Calculated properties

RbAuAl2Te4 [I41/acd] / HSE / calculated least direct gap 2.27 eV
MnCo6Ni [Fm-3m] / r²SCAN / volume 11.2 Å³/atom
Ta3Be2AlC [Fd-3m] / r²SCAN / density 10.79 g/cm³ / energy above competing phases 40 meV/atom / cohesive energy 6.53 eV/atom / states at Fermi level 0.30 per eV per atom
Sc3S4 [Pm-3m] / r²SCAN / formation energy -2.10 eV/atom
WSi2O7 [Pa-3] / r²SCAN / bulk modulus 145 GPa
TiTa5W5B2 [Amm2], (110) surface / r²SCAN / surface energy 3.11 J/m2
HgS(201) surface [C2/c] / r²SCAN / surface energy 0.21 J/m2
Sc2S3 [C2/m] / r²SCAN / formation energy -2.16 eV/atom; vs lab value: Sc2S3 (Fddd): formation enthalpy = -1171.5 kJ/mol (298 K)
Li3BC2 [C2/m] / r2SCAN, for the best-conducting or the mean polarisation / energy of the lowest plasmon for the best-conducting or the mean polarisation 3.75 eV
ordered OsGa2.5Al0.5 [Cmm2] / HSE / calculated least direct gap 1.53 eV
La6RhO12 [R-3] / HSE / calculated least direct gap 1.48 eV / calculated band gap with spin-orbit coupling 1.47 eV
ordered Mg0.5Cd0.5Ag3 [Fm-3m] / r²SCAN / bulk modulus 92 GPa
Ti4N5 [Cmcm] / r²SCAN / net magnetic moment 0.00 μB/atom
CaMg2P2 [P-3m1] / G0W0 with the Bethe-Salpeter equation (from r2SCAN) / energy of the lowest direct exciton by G0W0 and the Bethe-Salpeter equation 3.38 eV / calculated binding energy of the exciton that the optical gap counts 0.23 eV
Zn4Hf3O10 [Pmn21] / r²SCAN / bulk modulus 174 GPa
GdYAl2O6 [Pmn21] / HSE / calculated least direct gap 6.99 eV / calculated band gap with spin-orbit coupling 6.78 eV
BaAl2O4 [P-31m], (0001) surface / r²SCAN / surface energy 0.87 J/m2
C14 Laves phase ScTc2 [P63/mmc] / r²SCAN / resistivity at 300 K of a square wire 8 nm wide in r2SCAN 80.5 μΩ cm
ordered CdSn0.5Ge0.5P2 [I-4] / r²SCAN / density 4.68 g/cm³ / energy above competing phases 4 meV/atom / cohesive energy 3.02 eV/atom
KCuMgSiS4 [Pc] / r²SCAN (remark: without LO-TO splitting) / highest zone-center phonon frequency 540 cm-1
LuAlO3 [Ia-3], (100) surface / r²SCAN (remark: may be polar) / surface energy 2.28 J/m2
alpha-Sb2Te3, scheme: MBD-FI, parts: layers / HSE06+MBD-FI / exfoliation energy in HSE06+MBD-FI 15.3 meV/Å²
Ti3Ta5 [P-4m2] / r²SCAN / density 12.20 g/cm³ / energy above competing phases 66 meV/atom / cohesive energy 6.67 eV/atom / states at Fermi level 1.05 per eV per atom
Li6Hf2Zr5TiNi8In6Pb2 [Cm] / HSE / calculated band gap 0.63 eV
Ru2ZrSi [Fm-3m] / r²SCAN / density 9.06 g/cm³ / energy above competing phases -1 meV/atom / cohesive energy 6.53 eV/atom
CdTi2O5 [Cmcm] / r²SCAN / net magnetic moment 0.00 μB/atom
MgSnSbAs [I212121], wavelength: 850, thickness: 1000, diameter: 20, bias: 1, gap: HSE06, bands: hse06, electron mobility: 4241, hole mobility: 324 / a photodiode's simulation (drift-diffusion from r2SCAN and HSE06, with an input set by hand) (remark: with an input set by hand) / photodiode bandwidth 41.77 GHz / quantum efficiency at 850 nm 98 % / bandwidth-efficiency product 41.08 GHz / saturation current density 3435.0 A/cm²
AgCu2Sc3Se6 [C2/m] / HSE / calculated band gap 1.66 eV
CuSb2 [Fm-3m] / r2SCAN+rVV10 / calculated band gap 0.00 eV
InN [R3m] / r²SCAN / shear modulus 56 GPa / Young's modulus 148 GPa
Rb3K3BaHfNb6O21 [P1] / r²SCAN / hydrostatic piezoelectric coefficient 25.1 pC/N / largest piezoelectric shear coefficient 394.3 pC/N / largest coupling of a shear thickness vibration 83.2 %
NaLi2In3Se3S3 [I212121] / HSE06 with spin-orbit coupling where it matters, over all directions / mean electron effective mass 0.29 m_e